Computed values

Q: What does rev-vdW-DF2+U give for manganese titanate-I?
A: The theoretical band-gap energy is 2.62 eV.

Q: What does PBE0 give for InVO$_{4}$ (indium vanadate) (I4$_{1}$/a) (in the unit cell of LuVO$_{4}$)?
A: The theoretical band-gap energy is 3.86 eV.

Task: estimate the AM05 result for Sr$_{2}$ZrO$_{4}$ (Pbam) (-1% (010) biaxial strain).
Answer: theoretical band-gap energy 3.59 eV

Task: estimate the PBEsol result for Hf5CrN6 (P4/mmm) (on the lattice of Hf5TiN6).
Answer: theoretical band-gap energy 0.00 eV